Simulation summary

- amorphous TiO2 with 4.1 OH per 100 Å² of surface, reaction O-H* + HfCl4 → O-HfCl3* + HCl at a full inhibitor layer of butanethiol (bound by BuSH + OH* → C4H9S* + H2O; 2.7 per nm²), less one molecule per cell,, 1.46 nm² cell, gas at 10 Pa: transition-state theory on r²SCAN+rVV10 (remark: not checked against measurements; an unconfirmed saddle; one patch of a glass that a learned potential made; with estimated vibrations) log10 of the prefactor of the reaction from the adsorbed state in s⁻¹ (250 °C) 13.1, log10 of the reaction probability per collision (250 °C) 0.0
- amorphous HfO2 with 6.7 OH per 100 Å² of surface, reaction Hf(NMe2)4 → HfC8H24N4(H)* (in which the surface's O-H bond parts, with what it took from the surface in brackets; Hf(NMe2)4 = tetrakis(dimethylamido)hafnium) at a full inhibitor layer of trimethoxy(propyl)silane (bound by Si(nPr)(OMe)3 + H* → SiC5H13O2* + CH4O; 2.5 per nm²), less one molecule per cell,, 1.19 nm² cell, gas at 10 Pa: transition-state theory on r²SCAN+rVV10 (remark: not checked against measurements; one patch of a glass that a learned potential made; with estimated vibrations) log10 of the prefactor of the reaction from the adsorbed state in s⁻¹ (250 °C) 9.9, log10 of the rate constant of the reaction from the adsorbed state in s⁻¹ (250 °C) 6.1
- clean TiN(100), reaction RuO4 → RuO4* (between the inhibitors) at a full inhibitor layer of benzotriazole (bound by benzotriazole → C6H4N3* + ½ H2; 5.0 per nm²), less one molecule per cell,, 1.78 nm² cell, gas at 10 Pa: transition-state theory on r²SCAN+rVV10 (remark: not checked against measurements; from a constrained structure, not a true saddle; the adsorbed precursor is ionized, so this holds only at about one per cell; the top may be a constrained point on the way into the layer; with estimated vibrations) log10 of the prefactor of the reaction from the adsorbed state in s⁻¹ (250 °C) 12.1, log10 of the rate constant of the reaction from the adsorbed state in s⁻¹ (250 °C) 3.5
- amorphous Al2O3 with 7.2 OH per nm², reaction O-H* + MoCp2H2 → O-MoH(C5H5)2* + H2 (MoCp2H2 = bis(cyclopentadienyl)dihydridomolybdenum), 1.11 nm² cell, gas at 10 Pa: transition-state theory on r²SCAN+rVV10 (remark: this method missed its lab check on sticking probabilities; one patch of a glass that a learned potential made; the slab has a lower form; with estimated vibrations) log10 of the prefactor of the reaction from the adsorbed state in s⁻¹ (250 °C) 12.6, log10 of the rate constant of the reaction from the adsorbed state in s⁻¹ (250 °C) -11.0
- amorphous SiO2 with 4.1 OH per nm², reaction O-[C2H6ClSi]* + MoCl5 → O-MoCl4* + [C2H6ClSi]Cl at a full inhibitor layer of dichlorodimethylsilane (bound by SiMe2Cl2 + H* → SiC2H6Cl* + HCl; 2.8 per nm²), 1.45 nm² cell, gas at 10 Pa: transition-state theory on r²SCAN+rVV10 (remark: not checked against measurements; an unconfirmed saddle; one patch of a glass that a learned potential made; the slab has a lower form; with estimated vibrations) log10 of the prefactor of the reaction from the adsorbed state in s⁻¹ (400 °C) 10.8, log10 of the rate constant of the reaction from the adsorbed state in s⁻¹ (400 °C) -8.2
- bare ruthenium(0001), reaction HfCp(NMe2)3 → Hf(C5H5)(NMe2)2* + NMe2* (HfCp(NMe2)3 = (cyclopentadienyl)tris(dimethylamido)hafnium) at a full inhibitor layer of methanesulfonic acid (bound by MeSO3H → CH3SO3* + ½ H2; 5.7 per nm²), less one molecule per cell,, 1.57 nm² cell, gas at 10 Pa: transition-state theory on r²SCAN+rVV10 (remark: not checked against measurements; a structure isn't fully relaxed; from a constrained structure, not a true saddle; the inhibitors move aside, over an unknown barrier; with estimated vibrations) log10 of the prefactor of the reaction from the adsorbed state in s⁻¹ (250 °C) 8.4, log10 of the rate constant of the reaction from the adsorbed state in s⁻¹ (250 °C) -31.2
- bare copper(111), reaction [C6H13S]* + Ru(tmm)(CO)3 → [C6H13S]Ru(tmm)(CO)2* + CO (Ru(tmm)(CO)3 = tricarbonyl(trimethylenemethane)ruthenium) at a full inhibitor layer of hexanethiol (bound by HexSH → C6H13S* + ½ H2; 6.1 per nm²), 1.48 nm² cell, gas at 10 Pa: transition-state theory on r²SCAN+rVV10 (remark: not checked against measurements; a structure isn't fully relaxed; from a constrained structure, not a true saddle; its electronic state is in doubt; with estimated vibrations) log10 of the prefactor of the reaction from the adsorbed state in s⁻¹ (250 °C) 13.0, log10 of the rate constant of the reaction from the adsorbed state in s⁻¹ (250 °C) -76.0
- model native oxide of Cu: Cu2O(100), bridging OH coverage 5.6 per nm², reaction BuPO3H2 → O2P(OH)Bu* + H* (by O-H scission; BuPO3H2 = butylphosphonic acid), 1.43 nm² cell, gas at 10 Pa: transition-state theory on r²SCAN+rVV10 (remark: this method missed its lab check on sticking probabilities; a lower path may exist; with estimated vibrations) log10 of the prefactor of the reaction from the adsorbed state in s⁻¹ (250 °C) 12.8, log10 of the rate constant of the reaction from the adsorbed state in s⁻¹ (250 °C) 7.8